{"formula": "barium titanium nitride (BaTiN2)", "sg": "No. 129", "xc": "PET-OMAD-S (machine-learned potential)", "elastic tensor component C44 [GPa]": 43.34, "Poisson's ratio from the Hill-averaged bulk and shear moduli": 0.302, "aggregate compressional wave velocity VP [km s⁻¹]": 5.503, "polycrystalline transverse sound velocity [km s⁻¹]": 2.932, "θD from the mean sound velocity [K]": 390.0}
{"formula": "Hf3Co2In3", "sg": "P-62m", "xc": "MACE-MPA-0 (machine-learned potential)", "elastic tensor component C44 [GPa]": 66.15, "Poisson's ratio from the Hill-averaged bulk and shear moduli": 0.298, "aggregate compressional wave velocity VP [km s⁻¹]": 4.206, "polycrystalline transverse sound velocity [km s⁻¹]": 2.258, "θD from the mean sound velocity [K]": 283.8}
{"formula": "Li6NCl3", "sg": "No. 164", "xc": "MACE-MPA-0 (machine-learned potential)", "elastic tensor component C44 [GPa]": 16.79, "Poisson's ratio from the Hill-averaged bulk and shear moduli": 0.220, "aggregate compressional wave velocity VP [km s⁻¹]": 5.866, "polycrystalline transverse sound velocity [km s⁻¹]": 3.513, "θD from the mean sound velocity [K]": 476.5}
{"formula": "Ca2NBr", "sg": "R3m", "xc": "PET-OMat-S (machine-learned potential)", "elastic tensor component C44 [GPa]": 16.53, "Poisson's ratio from the Hill-averaged bulk and shear moduli": 0.269, "aggregate compressional wave velocity VP [km s⁻¹]": 5.166, "polycrystalline transverse sound velocity [km s⁻¹]": 2.905, "θD from the mean sound velocity [K]": 349.2}